DFT results

m-zirconium(IV) oxide, Ga substitutional on Zr, charge +1, spin 1, about C1 symmetry, nucleus: Zr with 7 O at 2.06 to 2.27 Å, 3.72 Å from the atom with the most spin; HSE06 (remark: a lower, rearranged state exists; the isotropic part is numerically unsure by about 3 MHz; the isotropic part lacks core polarization); ⁹¹Zr principal hyperfine coupling constant of smallest magnitude: 6.29 MHz; ⁹¹Zr principal hyperfine coupling constant of intermediate magnitude: 7.02 MHz; ⁹¹Zr hyperfine interaction tensor eigenvalue of greatest magnitude: 7.39 MHz